Formula; Symmetry; Functional; Remark; net magnetization [Bohr magnetons per atom]; experiment
SrCaPrSbO6; P-1; r²SCAN; 4f moments left out; 0.0; -
YIn3S6; P21/m; r²SCAN; -; 0.0; -
antiperovskite Co₃SnC; Pm3̄m, No. 221; r²SCAN; -; 0.6; -
CaEu₂Ag₂; P4/mbm, No. 127; r²SCAN; -; 0.0; -
Mo₃S₃Br; R3̄, No. 148; r²SCAN; -; 0.0; -
MgBe₃O₄; I4̄2m, No. 121; r²SCAN; -; 0.0; -
Dy₃Ni₇B₂; P6₃/mmc, No. 194; r²SCAN; 4f moments left out; 0.0; saturation moment per atom = 2.12 μB (4.2 K, at 7 T)
Y₃Ni; Cmcm, No. 63; r²SCAN; -; 0.3; -
PbIn16Se7S16; P1; HSEsol; -; 0.0; -
Cu₂SiO₄; I4₁/amd, No. 141; r²SCAN+U; -; 0.0; -
K₂La₃Ge₃; P6₃/mcm, No. 193; r²SCAN+rVV10; -; 0.0; -
palladium monotelluride; R3̄m, No. 166; rev-vdW-DF2; -; 0.0; -
Y₆SiTe₇; P1̄, No. 2; r²SCAN+rVV10; -; 0.0; -
Ac₅RuS₄; P6₃/mmc, No. 194; r²SCAN; -; 0.0; -
Sr₂Mn₂O₄Se; Pnma, No. 62; HSE; -; 0.0; -
Co₂Pt; C2/m, No. 12; r²SCAN; -; 1.4; -
Y₂RuCu; Fm3̄m, No. 225; r²SCAN; -; 0.0; -
samarium pyrogermanate; Fd3̄m, No. 227; r²SCAN+rVV10; 4f moments left out; 0.0; -
K₃Hf₄Ti₈N₁₆; R3m, No. 160; r²SCAN; -; 0.0; -
KHfTi₂N₄; P2₁/m, No. 11; r²SCAN; -; 0.0; -
ZnAl2SiN4; Cmc21; r²SCAN; -; 0.0; -
ScTiO; P4/nmm, No. 129; r²SCAN; -; 0.0; -
Cs₃VMo₂(SO₄)₆; P3̄, No. 147; PBE0; the magnetic order is undecided; 0.2; -
CaAuC₄; Pmma, No. 51; r²SCAN; -; 0.0; -